## reaction Ta(N(CH3)2)5(NH)* + H* → Ta(N(CH3)2)4(NH)* + HN(CH3)2* on N-terminated ε-TaN(10-11)
RPBE//rev-vdW-DF2 results
remark: this method puts whole depositions too far uphill
reaction energy E_rxn, non-interacting separate adsorbates: -2.30 eV

## the reaction SiH2Cl2* → SiH2Cl* + Cl* on Si-terminated PtSi(011) (axes b < a < c) precovered with 5.1 F per nm², 1.58 nm² cell
optB88-vdW//rev-vdW-DF2 results
remark: not checked against measurements; the surface itself rearranges; the layer rearranges into a higher form than its reference, and a lower one may exist
reaction energy E_rxn, non-interacting separate adsorbates: 0.79 eV

## bond cleavage in adsorbed MoBr3 yielding MoBr2* + Br* on the Mo/Si termination of tetragonal MoSi2(110)
optB88-vdW//rev-vdW-DF2 results
remark: this method puts whole depositions too far uphill
reaction energy E_rxn, non-interacting separate adsorbates: 0.08 eV

## decomposition of adsorbed CH2CH(CH)O to adsorbed CH2CHO and adsorbed CH on the Pt(111) surface
RPBE//rev-vdW-DF2 results
remark: not checked against measurements
reaction energy E_rxn, non-interacting separate adsorbates: -1.37 eV

## surface reaction HCN* → CH* + N* over θ-CuAl2(101) (Al/Cu termination)
RPBE//rev-vdW-DF2 results
remark: not checked against measurements; the surface itself rearranges
reaction energy E_rxn, non-interacting separate adsorbates: -0.38 eV

## the reaction Al(CH3)3* → Al(CH3)2* + CH3* on Al/Rh-terminated RhAl(110) precovered with 7.9 CH3 per nm², 1.01 nm² cell
RPBE//rev-vdW-DF2 results
remark: this method puts whole depositions too far uphill; an adsorbed state may be short-lived
reaction energy E_rxn, non-interacting separate adsorbates: 2.74 eV

## elementary step Ni(PF3)4* + * → Ni(PF3)3* + PF3* on Al-terminated NiAl(100)
r2SCAN+rVV10//rev-vdW-DF2 results
remark: this method puts whole depositions too far uphill
reaction energy E_rxn, non-interacting separate adsorbates: -3.39 eV

## CH2CN* → CH2* + CN* on Ni/Si-terminated NiSi(111)
optB88-vdW//rev-vdW-DF2 results
remark: not checked against measurements
reaction energy E_rxn, non-interacting separate adsorbates: 0.36 eV

## reaction Ti(CH3)(NH2)Cp2* → Ti(NH2)Cp2* + CH3* on N/Ti-terminated TiN(100)
RPBE//rev-vdW-DF2 results
remark: this method puts whole depositions too far uphill
reaction energy E_rxn, non-interacting separate adsorbates: 0.29 eV

## the reaction Si3H8* → SiH3SiH2* + SiH3* on Si-terminated C54-TiSi2(111) precovered with 5.9 I per nm², 1.36 nm² cell
rev-vdW-DF2 results
remark: not checked against measurements; it may split as it lands; the layer rearranges into a higher form than its reference, and a lower one may exist; the surface itself rearranges; the layer has a lower arrangement that the search missed
reaction energy E_rxn, non-interacting separate adsorbates: -0.32 eV

## elementary step Si2H6_ad → 2 SiH3_ad on Mo(110) with a F precoverage of 7.1 × 10¹⁴ atoms/cm², 1.12 nm² cell
optB88-vdW//rev-vdW-DF2 results
remark: not checked against measurements; the layer rearranges into a higher form than its reference, and a lower one may exist; an adsorbate has partly split; an adsorbed state may be short-lived; it may split as it lands
reaction energy E_rxn, non-interacting separate adsorbates: 0.27 eV

## α-cristobalite SiO2(101) with 4.9 single silanols per nm², reaction O-Co(EtCp)* + H2O → O-Co(OH)* + EtCpH (co-reactant's ligand exchange; following O-H* + Co(EtCp)2 → O-Co(EtCp)* + EtCpH; the grafted Co is bonded to one O and one OH of the surface), 1.63 nm² cell
RPBE//r2SCAN+rVV10 results
remark: not checked against measurements
reaction energy from separated reactants to separated products: 0.25 eV
E_rxn with the gaseous product still adsorbed, relative to the separated reactants: -0.16 eV
ΔE_des of the gaseous product: 0.42 eV

## the reaction cyclo[CCCCHCH]* → CCHCHCC* on Si/Ti-terminated Ti5Si3(0001)
r2SCAN+rVV10//rev-vdW-DF2 results
remark: not checked against measurements; run without spin, with rev-vdW-DF2's change with spin added; the program warned about an electronic state
reaction energy E_rxn, non-interacting separate adsorbates: 0.90 eV

## dissociation of adsorbed cyclo[CH2CH2CH2CHCH] into cyclo[CH2CH2CHCHCH]* and H* on Ir(100)
rev-vdW-DF2 results
remark: not checked against measurements
reaction energy E_rxn, non-interacting separate adsorbates: -0.48 eV

## the reaction Al(hfac)(CH3)* → Al(CH3)* + hfac* on Al/Cu-terminated η2-CuAl(001) (axes b < c < a), hfac: hexafluoroacetylacetonate
optB88-vdW//rev-vdW-DF2 results
remark: this method puts whole depositions too far uphill
reaction energy E_rxn, non-interacting separate adsorbates: 1.14 eV

## a-SiOₓ (x = 1.5, Si44O66 model), reaction Si-O + NH3 → Si-NH2 + H-O of one molecule with one Si-O bond, at one 1.61 Å bond picked as typical, with the attacked Si bonded to 4 O, and the leaving O to 2 Si at an angle of 165° to the bond
PBE0-D3(BJ) on r2SCAN+rVV10 geometries results
remark: the same calculation in r2SCAN+rVV10 missed its lab check on reaction energies; the glass is a bond-switching model; other bonds change too
net reaction energy E_rxn (reference: molecule in vacuum and empty glass matrix, negative values favorable): 1.29 eV

## InGaZnO4 in the amorphous state, reaction In-O + H2 → In-H + H-O of one molecule with one In-O bond, mean over 3 typical bonds
PBE0-D3(BJ) on r2SCAN+rVV10 geometries results
remark: the same calculation in r2SCAN+rVV10 missed its lab check on reaction energies; a learned potential made the glass; the search is unsure in glasses with a metal; reducing the cations instead may be far more favourable
net reaction energy E_rxn (reference: molecule in vacuum and empty glass matrix, negative values favorable): 1.11 eV

## bare Ru(0001), reaction CoCp2 → Co(C5H5)* + C5H5* (dissociative adsorption), 1.01 nm² cell
RPBE//r2SCAN+rVV10 results
remark: not checked against measurements; its electronic state is in doubt
energy of the product relative to the separated reactants: -1.64 eV

## NHNH* → 2 NH* on Rh(100)
RPBE//rev-vdW-DF2 results
remark: not checked against measurements
reaction energy E_rxn, non-interacting separate adsorbates: -0.93 eV

## the reaction SiH2Cl2* → SiH2Cl* + Cl* on Co/Si-terminated CoSi(100) precovered with 3.4 CH2CHCH2 per nm², 1.17 nm² cell
RPBE//rev-vdW-DF2 results
remark: not checked against measurements; the layer rearranges into a higher form than its reference, and a lower one may exist; an adsorbed state may be short-lived; it may split as it lands
reaction energy E_rxn, non-interacting separate adsorbates: -0.43 eV

## fluorinated α-Al2O3(0001) with 15.3 F/nm², ligand transfer F* + SiBr4 → Br* + SiFBr3, which hands Br to a top Al atom (originally bonded to 3 O and 3 F), 1.37 nm² cell
ωB97M-V//r2SCAN+rVV10 results
remark: not checked against measurements; a surface atom is also pulled from its site; the product has a lower form
reaction energy from the separated reactants to the separated products: 2.22 eV
energy change on desorption of the gaseous product: 0.46 eV

## C96H54 model of a-C:H at 36 at% H, reaction C=C + NH3 → C(NH2)-CH of one molecule with one C=C bond, at one 1.36 Å bond picked for a low transition state, with the attacked C bonded to 3 C, and the double bond's other C to 3 C at angles of 117° and 124° to the bond
PBE0-D3(BJ) on r2SCAN+rVV10 geometries results
remark: the same calculation in r2SCAN+rVV10 missed its lab check on reaction energies; the glass is a bond-switching model
net reaction energy E_rxn (reference: molecule in vacuum and empty glass matrix, negative values favorable): -0.39 eV

## surface reaction AlH(CH3)2(ads) + RuCl4(ads) → AlH(CH3)2Cl(ads) + RuCl3(ads) on Al/Ru-terminated RuAl(110)
optB88-vdW//rev-vdW-DF2 results
remark: this method puts whole depositions too far uphill
reaction energy E_rxn, non-interacting separate adsorbates: 0.87 eV

## reaction Al(CH3CH(CH2)CH3)2(CH3O)* → Al(CH3CH(CH2)CH3)2* + CH3O* on Al-terminated D023-ZrAl3(110)
optB88-vdW//rev-vdW-DF2 results
remark: this method puts whole depositions too far uphill
reaction energy E_rxn, non-interacting separate adsorbates: 0.14 eV

## Ge(111), with one Br on each top Ge atom, etch step (*Ge)2GeBr2 + HF(g) → (*Ge)GeBr2F + *GeH (HF breaking the Ge-Ge back bond; once the site has reacted with 1 Br2), 1.25 nm² cell
HSE06-D3(BJ)//r2SCAN+rVV10 results
remark: not checked against measurements; an adsorbed atom starts beneath the surface; includes the strain of a crowded layer; its electronic state is in doubt; other bonds change too; the path was followed in a higher electronic state
E(product) − E(separated reactants): -0.85 eV

## H-Si(100) surface (2×1, 1 H on each dimer atom), etch step (*Si)2(*SiH)SiH + F2(g) → (*Si)2SiHF + *SiHF (F2 breaking the Si-Si dimer bond; biaxially strained by +2%), 1.23 nm² cell
HSE06-D3(BJ)//r2SCAN+rVV10 results
remark: not checked against measurements
E(product) − E(separated reactants): -7.74 eV
reaction energy at the most favourable site found (product relative to separated reactants): -7.82 eV

## elementary step SiH3CH3* + * → CH3* + SiH3* on Si-terminated Mo5Si3(110)
optB88-vdW//rev-vdW-DF2 results
remark: not checked against measurements
reaction energy E_rxn, non-interacting separate adsorbates: -0.23 eV

## reaction CO* → C* + O* on Si-terminated NbSi2(10-12) precovered with 11.7 O per nm², 1.53 nm² cell
r2SCAN+rVV10//rev-vdW-DF2 results
remark: not checked against measurements; the surface itself rearranges; the layer rearranges into a higher form than its reference, and a lower one may exist; the layer has a lower arrangement that the search missed; may include a further rebuilding of the surface
reaction energy E_rxn, non-interacting separate adsorbates: -1.15 eV

## SnF4(001) surface, ligand transfer F* + Sn(acac)2 → acac* + SnF(acac), which hands acac to a top Sn atom (originally bonded to 6 F), 1.65 nm² cell
r2SCAN+rVV10 results
remark: not checked against measurements
reaction energy from the separated reactants to the separated products: -0.83 eV
energy change from the separated reactants to the products as adsorbed, desorption not included: -1.76 eV
energy change on desorption of the gaseous product: 0.93 eV

## HfSiO4 in the amorphous state, reaction Hf-O + HBr → Hf-Br + H-O of one molecule with one Hf-O bond, at one 2.11 Å bond picked as typical, with the attacked Hf bonded to 6 O, and the leaving O to 1 Si and 2 Hf at angles of 92° and 135° to the bond
r2SCAN+rVV10 results
remark: this method missed its lab check on reaction energies; a learned potential made the glass; other bonds change too; the search is unsure in glasses with a metal; the attacked bond doesn't fully break
net reaction energy E_rxn (reference: molecule in vacuum and empty glass matrix, negative values favorable): 1.12 eV

## GeSe in the amorphous state, reaction Ge-Ge + HF → Ge-F + H-Ge of one molecule with one Ge-Ge bond, at one 2.5 Å bond picked as typical, with the attacked Ge bonded to 2 Se and 2 Ge, and the leaving Ge to 2 Se and 2 Ge at angles of 92°, 99° and 144° to the bond
rev-vdW-DF2 on r2SCAN+rVV10 geometries results
remark: the same calculation in r2SCAN+rVV10 missed its lab check on reaction energies; a learned potential made the glass
net reaction energy E_rxn (reference: molecule in vacuum and empty glass matrix, negative values favorable): 0.50 eV

## hydroxylated wurtzite ZnO(0001), with 5.6 bridging OH per nm², reaction O-H* + O-Zn(OH)* → (O)2Zn* + H2O (condensation; following O-H* + ZnMe2 → O-ZnMe* + CH4 and then O-ZnMe* + H2O → O-Zn(OH)* + CH4; the grafted Zn is bonded to one O and one OH of the surface), 1.08 nm² cell
r2SCAN+rVV10 results
remark: not checked against measurements; the polar slab has an unscreened field
ΔE_rxn (separated products, best site found): 1.88 eV